Simulation summary

According to PBE, trigonal Gd1 In3 O12 Sc4 [P3m1, trigonal] (remark: doubtful: the cell and its end members may not have kept one structure) has an excess enthalpy over a mechanical mixture of P$\bar{3}$m1 GdScO$_3$ and P$\bar{3}$m1 ScInO$_3$ of 11.05 meV/atom.